Formula & Symmetry & Case & Theory & Remark & Result \\
\hline
SiMe3(NMe2) adsorbed on bare IrO2(110) & - & coverage 0.83 per nm², intact & r²SCAN+rVV10 & distant slab atoms move, so it may depend on the cell's size; the thin slab distorts; at best metastable, as a reacted form is lower in r2SCAN+rVV10 & slab deformation energy 0.39 eV; deformation energy of the adsorbate 0.73 eV; ΔE$_{int}$ of the deformed adsorbate and slab -4.07 eV; nonlocal vdW term of the adsorption energy -0.79 eV \\
H substituting for one Al atom at a depth of 5.7 Å in Al-terminated NiAl(100) & - & H at the vacancy edge, cost of creating the vacancy included & rev-vdW-DF2 & - & vertical offset of H above the highest atoms of the clean substrate -5.76 Å; Δr(H) relative to the lattice site 1.14 Å; shortest H–Ni distance 1.66 Å; shortest H–Al distance 2.00 Å; Bader charge on H -0.27 e; largest atomic displacement in the host lattice 0.10 Å \\
wurtzite GaN & P63mc & Mn on Ga's site next to P on N's site, charge +2, spin 1, about C3v symmetry, nucleus: N with 1 Mn at 1.80 Å and 3 Ga at 2.02 to 2.04 Å, 1.8 Å from the atom with the most spin, mean of 3 alike & HSE06 & - & principal component of A(¹⁴N) with the smallest absolute value 0.81 MHz; principal component of A(¹⁴N) with the second-largest magnitude -4.04 MHz; largest-magnitude principal component of the nitrogen-14 hyperfine interaction -9.31 MHz; core-polarization contribution to the ¹⁴N isotropic hyperfine coupling constant 2.74 MHz \\
wurtzite ZnS doped with 41.7% Mg on the cation sites & - & cell and ions relaxed to zero stress, single Zn$_{28}$Mg$_{20}$S$_{48}$ SQS cell & r²SCAN+rVV10 & not checked against measurements & unit-cell dimension a 3.882 Å; c lattice parameter 6.326 Å \\
Al(N(CH$_3$)$_2$)2(Cp)(a) → Al(N(CH$_3$)$_2$)2(a) + Cp(a) on aluminum-terminated Ni$_2$Al$_3$(10$\bar{1}$1) & - & - & optB88-vdW//rev-vdW-DF2 & this method puts whole depositions too far uphill; an adsorbate's ring lies on the surface, and has nearly left its metal & Δ$_r$E for separately adsorbed species -0.32 eV \\
second intermediate in Si–O bond cleavage of SiF$_3$-OSi(OH)$_3$ (SiO$_2$ cluster model) by H$_3$PO$_4$ in water & - & 1 further explicit water, etchant at 1 mol/L, associative path; at this point: adduct & ωB97M-V/SMD//B3LYP-D4 & - & Si(central)–O(leaving) Wiberg index 0.58; central Si atomic charge (IAO) 1.96 e; IAO charge on the leaving O -1.04 e \\
solid Sn(C7H5O2)2(Me)2 (C7H5O2 has SMILES O=c1cccccc1[O-]) & - & molecular solid, space group: P21/c, formula units per primitive cell: 4 & rev-vdW-DF2 & - & volumetric mass density 1.700 g cm⁻³; unique-axis lattice constant 14.096 Å; lowest optical phonon frequency ω$_{opt}$(Γ) 6 cm-1 \\
amorphous gallium-zinc oxide (1:5 Ga:Zn) & - & O atom (neighbours Ga at 1.81 Å (which has 4 O), Zn at 1.87 Å (4 O), Zn at 1.91 Å (4 O); 3.98 Å from the defect) at an O vacancy holding one H (charge +1; as H on metal; the missing O was bonded to 4 Zn; nearest metals Zn at 1.6 Å, Zn at 2.0 Å, Zn at 2.1 Å, Zn at 2.9 Å and Zn at 3.5 Å) & LAK ΔSCF on r²SCAN geometries & not checked against measurements; a learned potential made the glass; without the cell's charged background, about 0.2 eV higher per unit of positive charge & ΔBE(O 1s) relative to the O mean in the defect-free film -0.05 eV \\